{"compound": "Zn2Cu", "space_group": "P4/nmm", "method": "DFT (PBEsol)", "remark": "without LO-TO splitting", "ω_max(Γ) [cm⁻¹]": 224}
{"compound": "trigonal In₂AlN₂Sb", "space_group": "P3m1", "method": "PET-OMat-S (machine-learned potential)", "remark": "without LO-TO splitting", "ω_max(Γ) [cm⁻¹]": 772}
{"compound": "rhombohedral Li₂AgBiBr₆", "space_group": "R3", "system": "on the lattice of Li2AgBiCl6", "method": "DFT (r2SCAN)", "remark": "without LO-TO splitting", "ω_max(Γ) [cm⁻¹]": 327}
{"compound": "tetragonal NbPd₂Al", "space_group": "P4/mmm", "system": "at 4 GPa", "method": "MACE-MPA-0 (machine-learned potential)", "remark": "without LO-TO splitting", "ω_max(Γ) [cm⁻¹]": 312}